crystal & theory & remark & shortest I-Al distance (adsorbate I, surface Al) [Å] & shortest I-Cu distance (adsorbate I, surface Cu) [Å] & intramolecular Al–Cl bond length of the adsorbed species [Å] & longest Al–I bond in the adsorbed species [Å] \\
\hline
AlClI$_{3}$ adsorbate on Al/Cu-terminated θ-phase CuAl$_{2}$(101) & rev-vdW-DF2 & some starts fell apart, so it may be short-lived & 3.09 & 2.79 & 2.10 & 2.63 \\